{"formula": "amorphous InGaZnO4 (cooled at 270 K/ps)", "case": "In atom (bonded to 6 O; 2.65 Å from the defect) at interstitial H (charge -1; as a hydroxyl; nearest metals Zn at 2.6 Å, In at 2.7 Å, In at 2.7 Å, In at 2.7 Å and In at 2.9 Å)", "xc": "r²SCAN", "remark": "such values missed their lab check, which had only other elements; a learned potential made the glass; it may ionize in a larger cell; metals trap two of the electrons, and in HSE06 such forms are almost never as stable as charge +1", "quadrupole coupling C_Q of ¹¹⁵In [MHz]": -154, "field-gradient asymmetry η": 0.74}
{"formula": "unsupported (211) nanosheet comprising 4 cationic layers of antipolar Pbca-HfO₂", "case": "indexed with a = 10.0 Å, b = 5.2 Å, c = 5.0 Å, no adsorbates", "xc": "PBEsol on r2SCAN+rVV10 geometries", "remark": "not checked against measurements", "surface energy (mean of both faces) [J/m2]": 1.3, "energy relative to the bulk monoclinic (P21/c) phase [meV per cation]": 495.4, "energy of the crystal that it was cut from relative to the bulk monoclinic (P21/c) phase [meV per cation]": 42.3, "magnitude of the difference between its faces' vacuum levels [eV]": 0.00}